Simulation summary

[AM05] tetragonal VNb₂Si₂ [P4/mbm], neutral vacant niobium site, supercell size: 30 atoms: average DOS within approximately ±0.4 eV of the Fermi level = 0.633 states/eV per atom
[PBEsol] rhombohedral Zn₂SbNi₃O₈ [R3̄m], substitutional gold on the zinc site, site fraction 1/4 (remark: not the ground state): average DOS within approximately ±0.4 eV of the Fermi level = 0.328 states/eV per atom, spin polarization near the Fermi level = 75.39 %, net magnetic moment of the simulation cell (spin only) = 9 Bohr magnetons, largest local magnetic moment (spin contribution) = 1.212 Bohr magnetons
[r2SCAN] cubic Al₇Ta [Fm3̄m], substitutional lead on the aluminum site (next to 10 Al and 2 Ta), site fraction 1/56: average DOS within approximately ±0.4 eV of the Fermi level = 0.570 states/eV per atom
[PBEsol] cubic Ir₆Ti₂B [Fm3̄m], substitutional vanadium on the titanium site, site fraction 1/8: average DOS within approximately ±0.4 eV of the Fermi level = 0.477 states/eV per atom
[PBEsol] alpha-cobalt metal [P6₃/mmc], substitutional germanium, 2.78% Ge-doped: average DOS within approximately ±0.4 eV of the Fermi level = 0.995 states/eV per atom, spin polarization near the Fermi level = -43.01 %
[r2SCAN] triclinic ZnAg₁₁Ca [P1̄], neutral zinc-on-silver antisite (next to 12 Ag, 1 Ca and 1 Zn), supercell size: 26 atoms: average DOS within approximately ±0.4 eV of the Fermi level = 0.308 states/eV per atom
[mBEEF] AuAg3 [I4/mmm], neutral Ag vacancy (site 2 of 2), 32-atom cell (remark: doubtful): average DOS within approximately ±0.4 eV of the Fermi level = 0.256 states/eV per atom
[HSE06+D3(BJ)] monoclinic ordered MoReS₂.₅TeSe₀.₅ [Pm]: average DOS within approximately ±0.4 eV of the Fermi level = 0.284 states/eV per atom, alloy formation enthalpy from the Pm parent compounds Mo₂Re₂S₅Te₃ and Mo₂Re₂S₅Se₃ = -7.101 meV atom⁻¹
[r2SCAN] rhombohedral Al₂Ag₂Co [R3m], substitutional platinum on the cobalt site, site fraction 1/7: average DOS within approximately ±0.4 eV of the Fermi level = 0.381 states/eV per atom, spin polarization near the Fermi level = -17.13 %, net magnetic moment of the simulation cell (spin only) = 10.24 Bohr magnetons, largest local magnetic moment (spin contribution) = 1.764 Bohr magnetons
[rev-vdW-DF2] BaGa4Al3 [P4/mmm], Sn substituting for Al (8-fold site), 1 in 12: average DOS within approximately ±0.4 eV of the Fermi level = 0.290 states/eV per atom
[HSE06] CsCl-type iron monosilicide, substitutional gallium on the silicon site, site fraction 1/16: average DOS within approximately ±0.4 eV of the Fermi level = 0.069 states/eV per atom
[r2SCAN+rVV10+SOC] SnZrNb2S8 [P3m1], Cu substituting for Sn, 1 in 4: average DOS within approximately ±0.4 eV of the Fermi level = 0.405 states/eV per atom
[r2SCAN] L12 TiIr3 [Pm-3m], In substituting for Ti, 1 in 8: average DOS within approximately ±0.4 eV of the Fermi level = 0.738 states/eV per atom
[PBEsol] tetragonal GaAlIn₄Zr₆ [I4/mmm]: average DOS within approximately ±0.4 eV of the Fermi level = 0.685 states/eV per atom, VRH shear modulus G = 50.39 GPa, modulus of elasticity (Hill average) = 130.5 GPa, highest Gamma-point phonon wavenumber of the calculated cell = 313.6 cm-1, alloy formation enthalpy from the P4/mmm parent compounds Zr₃In₂Al and Zr₃In₂Ga = 2.739 meV atom⁻¹, isotropic Poisson ratio (VRH) = 0.295
[HISS] triclinic Sn₄Mg₂Sr [P1̄]: average DOS within approximately ±0.4 eV of the Fermi level = 0.310 states/eV per atom
[r2SCAN] orthorhombic AlZn₂Ag₄ [Cmmm], substitutional indium on the aluminum site, site fraction 1/4 (remark: doubtful): average DOS within approximately ±0.4 eV of the Fermi level = 0.261 states/eV per atom
[LDA] MoTaS4 [P-6m2], P substituting for S (next to 3 Mo), 1 in 16: average DOS within approximately ±0.4 eV of the Fermi level = 0.472 states/eV per atom
[PBEsol] hexagonal ordered Ge₀.₅SiSn₀.₅C [P6₃mc], neutral tin-on-germanium antisite, supercell size: 36 atoms: average DOS within approximately ±0.4 eV of the Fermi level = 0.179 states/eV per atom
[HISS] TiAuZnGa [Pmmm], neutral Zn-on-Ga antisite, 32-atom cell: average DOS within approximately ±0.4 eV of the Fermi level = 0.452 states/eV per atom
[LDA] infinite-layer CuSrO₂ [P4/mmm], substitutional zinc on the copper site, site fraction 1/8: average DOS within approximately ±0.4 eV of the Fermi level = 0.172 states/eV per atom
[LDA] hexagonal AlSc₂N [P6₃/mmc], substitutional zinc on the aluminum site, site fraction 1/8: average DOS within approximately ±0.4 eV of the Fermi level = 0.616 states/eV per atom
[PBEsol] Hf3W3C4Si2 [P3m1], Nb substituting for Hf (site 2 of 3), 16.7% Nb: average DOS within approximately ±0.4 eV of the Fermi level = 0.424 states/eV per atom
[PBEsol] tetragonal OsThSi₃ [I4mm], substitutional germanium on the silicon site (5-fold site), 16.7% Ge-doped: average DOS within approximately ±0.4 eV of the Fermi level = 0.390 states/eV per atom
[HSE06] CaLa13Zr2 [P4/mmm], far pair: average DOS within approximately ±0.4 eV of the Fermi level = 1.224 states/eV per atom
[rMS-RPBEl] Y2Pt4Al3Ge [P-4m2], neutral Al-on-Pt antisite (site 2 of 3), 30-atom cell: average DOS within approximately ±0.4 eV of the Fermi level = 0.434 states/eV per atom
[PBEsol] tetragonal Ti₂CoSi₂ [P4/mbm], neutral vacant titanium site, supercell size: 30 atoms: average DOS within approximately ±0.4 eV of the Fermi level = 0.612 states/eV per atom
[HSE06] Al2C [P-3m1], Sn substituting for Al, 1 in 18: average DOS within approximately ±0.4 eV of the Fermi level = 0.093 states/eV per atom
[PBEsol] orthorhombic FeRuSr₄O₈ [Cmmm]: average DOS within approximately ±0.4 eV of the Fermi level = 0.387 states/eV per atom, spin polarization near the Fermi level = -42.80 %, largest local magnetic moment (spin contribution) = 2.246 Bohr magnetons
[HISS] tetragonal Sn₄S₅ [I4/m], neutral vacant tin site, supercell size: 36 atoms: average DOS within approximately ±0.4 eV of the Fermi level = 0.252 states/eV per atom
[r2SCAN] Mg3NiAu2 [P4/mmm]: average DOS within approximately ±0.4 eV of the Fermi level = 0.362 states/eV per atom
[vdW-DF] orthorhombic ordered Ba₀.₅Sr₁.₅VO₄ [Amm2]: average DOS within approximately ±0.4 eV of the Fermi level = 0.303 states/eV per atom, spin polarization near the Fermi level = 81.29 %, largest local magnetic moment (spin contribution) = 0.840 Bohr magnetons
[mBEEF] tetragonal AuNb₂Ta₃ [P4/mmm], neutral helium interstitial defect, supercell size: 24 atoms: average DOS within approximately ±0.4 eV of the Fermi level = 0.827 states/eV per atom